Simulation summary

Calculations on the (10-10) hexagonal BaPdO3 surface [#186] (film thickness 19.6 Å) with TM yield an electron affinity of 2.32 eV.
With r2SCAN+D3(BJ), we obtain for a freestanding sheet of orthorhombic ZrSSe [#31] (2 layers thick) an electron affinity of 5.19 eV.
Calculations on the (11-20) rhombohedral KO3Br surface [#160] (film thickness 11.9 Å) with GGA-PBEsol yield an electron affinity of 2.67 eV.
With DFT-LDA, we obtain for the (100) orthorhombic HgZn2S3 surface [#44] (film thickness 3.9 Å) an electron affinity of 3.98 eV.
With HSEsol, we obtain for a freestanding sheet of ZrTeHI (remark: doubtful) an electron affinity of 2.55 eV.
Calculations on the (010) orthorhombic PbCd3Se2Te2 surface [#38] (film thickness 5.0 Å) with r2SCAN meta-GGA yield an electron affinity of 4.19 eV.
With r2SCAN meta-GGA, we obtain for the (001) cubic YGaF6 surface [#225] (film thickness 16.2 Å) an electron affinity of 3.15 eV.
With MS-PBEl, we obtain for a freestanding sheet of monoclinic TiMo2S6 [#8] (number of layers: 1) an electron affinity of 5.88 eV.